Simulation summary

Compound & Space group & System & Theory & Remark & Result & measured \\
\hline
CdZn3O4 & P3m1 & - & SCAN & - & electron effective mass m* 0.12 mₑ & - \\
AgLaO2 & P63/mmc & under 20 GPa & DFT-PBE & without LO-TO splitting & highest Γ-point phonon frequency 723 cm^-1 & - \\
Ga2STe2 & - & nanosheet & DFT-PBEsol & - & D(E) averaged from about 0.2 eV below to about 0.2 eV above EF 0.364 states/eV per atom & - \\
Al4Ga2AsPSb4 & P3m1 & -0.8% isotropic strain within the (0001) plane & PBEsol+D3(BJ) & doubtful: it includes the strain energy of another functional's geometry & elastic strain energy 0.456 meV atom⁻¹ & - \\
ScAlN2 & P4/mmm & +2% biaxial strain in the (001) plane, other dimensions held & GW (G0W0 from PBE) & - & calculated direct gap Eg,dir 1.823 eV & - \\
Nb2CoPb3O9 & Cm & - & PBE+U & - & magnetization M 0.20 μB per atom & - \\
MoZrNa2O6 & R3 & - & LAK & doubtful & electron effective mass m* 0.91 mₑ & - \\
Al2GaP3 & C222 & -3% isotropic strain within the (010) plane & GFN1-xTB (tight binding) & - & elastic strain energy 13.53 meV atom⁻¹; average in-plane stress (tensile positive) -3.482 GPa & - \\
2H-WSe2 & P63/mmc & +1.6% biaxial strain in the (0001) plane, other dimensions held & GFN1-xTB (tight binding) & - & calculated direct gap Eg,dir 1.750 eV & unstrained WSe2 (2H, P63/mmc): smallest direct gap = 1.71 eV (77 K, A exciton transition energy, exciton binding not added) \\
In3PAs2 & C2221 & - & PET-MAD-S 1.6 (machine-learned potential) & - & atomic volume 27.5 Å^3/atom & - \\
ordered W0.5Mo0.5SSe & P-6m2 & -1.5% isotropic strain within the (0001) plane & PBE+D3(BJ) & - & atomic volume 18.1 Å^3/atom & - \\
TiPN3 & Amm2 & - & PET-MAD-S 1.6 (machine-learned potential) & - & formation energy per atom -1.02 eV per atom & - \\
Ta2IrAl & Pmmm & - & PET-OMat-S (machine-learned potential) & - & formation energy per atom -0.45 eV per atom & - \\
SiGe & Pmma & -2% biaxial strain in the (100) plane & DFT (LDA) & - & elastic strain energy 10.45 meV atom⁻¹; average in-plane stress (tensile positive) -4.152 GPa & - \\
ordered Sn0.125Si0.875 & P21/m & - & GFN1-xTB (tight binding) & - & atomic volume 22.9 Å^3/atom & - \\
CoCuSe2 & P3m1 & - & DFT-PBE & not the ground state & D(E) averaged from about 0.2 eV below to about 0.2 eV above EF 0.866 states/eV per atom; Fermi velocity averaged over the Fermi surface 3.401 10⁵ m/s; spin polarization near EF 13.42 %; maximum local spin moment 1.164 μB & - \\